Calculated properties

Crystal  Space group  Case  Theory  Perpendicular strain ε$_{⊥}$ along the (0001) normal [%]
Al$_{2}$AsSb  No. 156  under biaxial strain of -3% in the (0001) plane  r²SCAN  1.357
hexagonal lithium iodate  -  under biaxial strain of -1% in the (0001) plane  PBE  0.166
SnWTe4  P-6m2  +1.5% biaxial strain in the (0001) plane  rev-vdW-DF2  -0.542
MoReSn$_{2}$S$_{8}$  No. 156  under biaxial strain of -1.5% in the (0001) plane  PBE+D3(BJ)  0.472
GaAlN$_{2}$  No. 156  under biaxial strain of -1% in the (0001) plane  PBE  0.479
PtHgIn  No. 156  under biaxial strain of -1.2% in the (0001) plane  r²SCAN  1.459
W$_{3}$VS$_{8}$  No. 187  under biaxial strain of -2.25% in the (0001) plane  PBE+D3(BJ)  0.775
akimotoite (magnesium metasilicate)  No. 148  under biaxial strain of -3% in the (0001) plane  r²SCAN  1.374
WC-type molybdenum mononitride  -  under biaxial strain of -1.5% in the (0001) plane  PBEsol  0.975
K2CaC2O6  R-3m  -1% biaxial strain in the (0001) plane  PBE  1.030
rhodochrosite (manganese(II) carbonate)  No. 167  under biaxial strain of -1% in the (0001) plane  PBE  1.145
Bi2RuFeO6  R3  +1% biaxial strain in the (0001) plane  PBEsol  -1.731
NbWMo$_{2}$S$_{8}$  No. 156  under biaxial strain of +1% in the (0001) plane  PBE+D3(BJ)  -0.286
SiC$_{4}$  No. 160  under biaxial strain of -2% in the (0001) plane  PBE  0.390
CoNi$_{2}$TeO$_{6}$  No. 146  under biaxial strain of -1.5% in the (0001) plane  PBE  1.558
rhombohedral barium titanium oxide  No. 160  under biaxial strain of +0.8% in the (0001) plane  PBE  -0.189
V2SSe3  P3m1  -2% biaxial strain in the (0001) plane  PBE+D3(BJ)  1.220
NaLiNb2O6  R3  -1% biaxial strain in the (0001) plane  PBEsol  0.632
Al$_{3}$GaO$_{6}$  No. 146  under biaxial strain of +2% in the (0001) plane  PBEsol  -1.109
InGaO3  R-3  -1.2% biaxial strain in the (0001) plane  PBEsol  1.081
Li$_{2}$TaNbO$_{6}$  No. 146  under biaxial strain of +2.4% in the (0001) plane  PBE  -0.538
La$_{2}$PbTiO$_{6}$  No. 148  under biaxial strain of +3.6% in the (0001) plane  PBE  -1.404
CuIn$_{2}$GeO$_{6}$  No. 187  under biaxial strain of +1.2% in the (0001) plane  r²SCAN  -1.417
MgTi$_{4}$O$_{8}$  No. 166  under biaxial strain of -0.8% in the (0001) plane  r²SCAN  0.566
GaAlNP  P3m1  +0.8% biaxial strain in the (0001) plane  PBE  -0.353
WMo$_{3}$S$_{3}$Se$_{5}$  No. 156  under biaxial strain of -1.2% in the (0001) plane  PBE+D3(BJ)  0.459
In$_{2}$Ga$_{2}$Se$_{3}$Te  No. 156  under biaxial strain of +0.5% in the (0001) plane  PBE+D3(BJ)  -0.287
WMoO4  P-6m2  +1% biaxial strain in the (0001) plane  PBE+D3(BJ)  -0.331
Mn2P2S3Se3  R3  -0.5% biaxial strain in the (0001) plane  r2SCAN+rVV10  0.239
CoAg$_{2}$Cu  No. 187  under biaxial strain of -0.5% in the (0001) plane  PBE  0.411
α-germanium monotelluride  No. 160  under biaxial strain of -2.4% in the (0001) plane  PBEsol  2.317
VSn$_{3}$S$_{7}$Se  No. 156  under biaxial strain of -2% in the (0001) plane  rev-vdW-DF2  1.751